Calculated properties

r2SCAN meta-GGA gives YTaO4 [No. 36] a total (electronic + ionic) dielectric constant of 29.8.

DFT-LDA gives InGa3N3As [No. 8] (under biaxial strain of +3% in the (010) plane) an average DOS within approximately ±0.2 eV of the Fermi level of 0.095 states/eV per atom, a ΔE vs. the undeformed cell of 19.98 meV atom⁻¹ and a mean in-plane stress (negative in compression) of 6.891 GPa.

PBEsol+DMFT gives CuAlC4N4 [No. 215] a largest screened d-shell local moment in the paramagnetic phase of 0.000 μB and a largest instantaneous d-shell magnetic moment of 0.354 μB.

SCAN+rVV10 gives ordered ZrSiSe0.25S0.75 [No. 107] an E_mix (ref. ZrSiS and ZrSiSe, both P4/nmm) of 9.894 meV atom⁻¹.

PET-OMat-S+D3(BJ) (machine-learned potential) gives BeHgSn2As4 [No. 82] a bulk modulus of 60 GPa.

DFT (PBEsol) predicts that Na4HF3 [No. 221] has a formation energy from the elements of -2.08 eV per atom.

HISS+SOC gives Ra2SrHf2O7 [No. 139] a calculated Eg^dir of 5.725 eV and a mh* (harmonic average over directions) of 1.134 m₀.

r2SCAN meta-GGA gives Ga2Te3 [No. 44] a calculated Eg^dir of 0.742 eV.

vdW-DF-cx gives D03 Mg3La (remark: doubtful: the k-mesh, or the interpolation on it, may be too coarse) an average DOS within approximately ±0.2 eV of the Fermi level of 0.481 states/eV per atom and an average Fermi velocity of 5.898 10⁵ m/s.

evGW0@PBEsol predicts that bixbyite In2O3 (under biaxial strain of -1.2% in the (001) plane) has a calculated electronic band gap of 1.95 eV. When unstrained In2O3 (Ia-3) is measured, the band gap is 2.7 eV.

r2SCAN meta-GGA predicts that Cd3HgZn2S6 [P3m1] has a lowest optical phonon frequency at Γ (imaginary shown as negative) of 22.50 cm⁻¹, a mean κ_lat (T = 300 K) of 2.646 W m⁻¹ K⁻¹, a κL (⊥ c, 300 K) of 3.293 W m⁻¹ K⁻¹ and an average lattice thermal conductivity of the isotopically pure crystal at 300 K of 2.710 W m⁻¹ K⁻¹.

rVV10 predicts that HfSSe [No. 156] has a formation energy from the elements of -1.28 eV per atom.

B1WC predicts that HgAl2Se4 [No. 111] has a calculated electronic band gap of 2.01 eV.

PET-OMAD-S (machine-learned potential) predicts that Rh2Ge [P-62m] has a formation energy from the elements of -0.40 eV per atom.

r2SCAN meta-GGA gives InGa3AlSb5 [R3m] (-2% biaxial strain in the (0001) plane) an ε⊥ (normal to the (0001) plane) of 0.989 %.

sX-LDA predicts that In2Ga3AlP6 [P3m1] has a calculated electronic band gap of 1.22 eV.

r2SCAN meta-GGA gives B5PAsSb3 [No. 160] (under biaxial strain of +0.75% in the (10-10) plane) a lowest optical phonon frequency at Γ (imaginary shown as negative) of 72.13 cm⁻¹.

r2SCAN meta-GGA gives Ti2Pt2PbSi [No. 115] a D_calc of 10.64 g/cm3, a mean nearest-neighbour distance of 2.605 Å, a lattice parameter a of 4.281 Å, a lattice constant c of 6.139 Å and an average of the 4 shortest interatomic distances from the Pb site of 2.733 Å.

BLYP+U gives ScNbO4 [No. 30] (remark: doubtful) an electron band mass of 2.81 m₀.

r2SCAN meta-GGA gives RbZnGaBr6 [No. 149] a formation energy from the elements of -1.28 eV per atom.

PET-MAD-S 1.6 (machine-learned potential) predicts that Sr4Ir4CdInSi2 [No. 107] has a shear modulus (VRH average) of 37.16 GPa, a VRH Young's modulus of 89.46 GPa, a max. Γ phonon freq. (computed cell) of 375.8 cm⁻¹, an E_mix (ref. Sr2Ir2InSi and Sr2Ir2CdSi, both P4mm) of -0.833 meV atom⁻¹, a νH of 0.204 and a longitudinal sound velocity vl (polycrystalline) of 3.564 km s⁻¹.

M11-L predicts that Zr2AuZn [Pmm2] has an average DOS within approximately ±0.2 eV of the Fermi level of 0.958 states/eV per atom and an average Fermi velocity of 2.689 10⁵ m/s.

r2SCAN meta-GGA predicts that Ta2Ti4C3 [No. 156] has a formation energy from the elements of -0.73 eV per atom.

DFT (PBEsol) predicts that Ti5MoAu2 [No. 115] (remark: without LO-TO splitting) has a top zone-centre optical mode of 332 cm⁻¹.